| Formula | System | Theory | Remark | QCC C_Q for Zn-67 [MHz] | η (EFG) |
|---|---|---|---|---|---|
| amorphous InGaZnO4 generated with a cooling rate of 3 K/ps | Zn atom (bonded to 4 O; 3.51 Å from the defect) at interstitial H (charge +1; as a hydroxyl; nearest metals Zn at 2.4 Å, Zn at 2.5 Å, In at 2.6 Å, In at 2.8 Å and Ga at 3.3 Å) | r2SCAN | such values missed their lab check; a learned potential made the glass | -18.0 | 0.45 |